Simulation summary

harmonic transition-state theory on optB88-vdW//rev-vdW-DF2 run on reaction Mo(CH3C(CH2)(CH3)N)((CH3)3CN)Cl2* → Mo((CH3)3CN)Cl2* + CH3C(CH2)(CH3)N* on Mo(110) (remark: the same calculation in rev-vdW-DF2 missed its lab check on barriers; a bond is so stretched that an adsorbate may be little more than its pieces; the barrier may be far too high, as the path may not begin at the reactant's lowest pose; further bonds break past the saddle) finished: log10 of the reverse rate coefficient in s⁻¹ per surface site at 300 °C, for unit coverages of the reacting species = 6.6
harmonic transition-state theory on RPBE//rev-vdW-DF2 run on the reaction Ru(chd)(CO)3* → Ru(cyclo[CH2CHCHCHCHCH])(CO)3* + H* on Ru(0001) precovered with 10.1 O per nm², 1.59 nm² cell, chd: 1,3-cyclohexadiene finished: log10 of the reverse rate coefficient in s⁻¹ per surface site at 300 °C, for unit coverages of the reacting species = 5.6, base-10 logarithm of the reaction probability per incident gas molecule at 300 °C, if not blocked by the layer = -22.3
harmonic transition-state theory on RPBE//rev-vdW-DF2 run on SiH₃OCH(CH₃)₂* → CH₃CH(CH₃)O* + SiH₃* on Si-terminated C54-TiSi₂(111) (remark: a lower path, on which other bonds change too, may exist; the barrier may be too low, as DFT didn't follow the whole path; DFT didn't follow the whole path) finished: log10 of the reverse rate coefficient in s⁻¹ per surface site at 300 °C, for unit coverages of the reacting species = 1.6, log10 of the reaction probability per incident gas molecule at 300 °C = -17.7
harmonic transition-state theory on RPBE//rev-vdW-DF2 run on the reaction Si2Cl6* → 2 SiCl3* on Si-terminated hexagonal MoSi2(10-11) (remark: a lower path, on which other bonds change too, may exist; only an estimate, as no saddle converged) finished: log10 of the reverse rate coefficient in s⁻¹ per surface site at 300 °C, for unit coverages of the reacting species = -4.7, log10 of the reaction probability per incident gas molecule at 300 °C = -22.7
harmonic transition-state theory on optB88-vdW//rev-vdW-DF2 run on reaction Al(CH₃)₃I* + TiI₃* → Al(CH₃)₂I* + Ti(CH₃)I₃* on the Al-terminated Al₃Ti(110) surface (remark: the same calculation in rev-vdW-DF2 missed its lab check on barriers; an adsorbate has partly split; only an estimate, as no saddle converged) finished: log10 of the reverse rate coefficient in s⁻¹ per surface site at 300 °C, for unit coverages of the reacting species = 6.8
harmonic transition-state theory on r2SCAN+rVV10//rev-vdW-DF2 run on reaction Al(C2H5)(EtCp)* → Al(C2H5)* + (EtCp)* on Al/Co-terminated CoAl(110) (remark: the same calculation in rev-vdW-DF2 missed its lab check on barriers; the saddle has no imaginary mode on a rigid slab; the energy of spin polarization is rev-vdW-DF2's; the slab's lower magnetic state isn't used) finished: log10 of the reverse rate coefficient in s⁻¹ per surface site at 300 °C, for unit coverages of the reacting species = 8.5
harmonic transition-state theory on RPBE//rev-vdW-DF2 run on decomposition of Si₂H₆* into 2 SiH₃* over the Ru/Si-terminated (110) surface of RuSi in the CsCl structure (remark: it probably has a faster way to split) finished: log10 of the reverse rate coefficient in s⁻¹ per surface site at 300 °C, for unit coverages of the reacting species = 5.4, log10 of the reaction probability per incident gas molecule at 300 °C = 0.0
harmonic transition-state theory on r2SCAN+rVV10//rev-vdW-DF2 run on the reaction Mo(NH3)F3* → MoF3* + NH3* on Mo/N-terminated β-Mo2N(001) (remark: the same calculation in rev-vdW-DF2 missed its lab check on barriers; the program warned about an electronic state; may include the slab's own magnetism) finished: log10 of the reverse rate coefficient in s⁻¹ per surface site at 300 °C, for unit coverages of the reacting species = 6.2
harmonic transition-state theory on r2SCAN+rVV10//rev-vdW-DF2 run on step in which surface-bound Al(CH₃CH(CH₂)CH₃)2 and TiF₄ react to leave Al(CH₃CH(CH₂)CH₃)2F and TiF₃ bound to the aluminum-terminated (110) face of gamma-TiAl (remark: the same calculation in rev-vdW-DF2 missed its lab check on barriers; the energy of spin polarization is rev-vdW-DF2's; no saddle was found on the path; the slab's lower magnetic state isn't used) finished: log10 of the reverse rate coefficient in s⁻¹ per surface site at 300 °C, for unit coverages of the reacting species = 13.0
harmonic transition-state theory on r2SCAN+rVV10//rev-vdW-DF2 run on NH₂* -> NH* + H* on PtSi(011) with Si termination, in the b < a < c setting (remark: the same calculation in rev-vdW-DF2 missed its lab check on barriers; the surface itself rearranges) finished: log10 of the reverse rate coefficient in s⁻¹ per surface site at 300 °C, for unit coverages of the reacting species = 2.8
harmonic transition-state theory on optB88-vdW//rev-vdW-DF2 run on breakdown of AlH(CH₃) already adsorbed on Al/Rh-terminated RhAl(110) into AlH* and CH₃* (remark: the same calculation in rev-vdW-DF2 missed its lab check on barriers; the barrier may be far too high, as the path may not begin at the reactant's lowest pose) finished: log10 of the reverse rate coefficient in s⁻¹ per surface site at 300 °C, for unit coverages of the reacting species = 9.4
harmonic transition-state theory on RPBE//rev-vdW-DF2 run on Zn(C₂H₅)₂F(a) → Zn(C₂H₅)₂(a) + F(a) on the Ir(111) facet (remark: only an estimate, as no saddle converged; a reactant or product has no intact minimum) finished: log10 of the reverse rate coefficient in s⁻¹ per surface site at 300 °C, for unit coverages of the reacting species = 13.1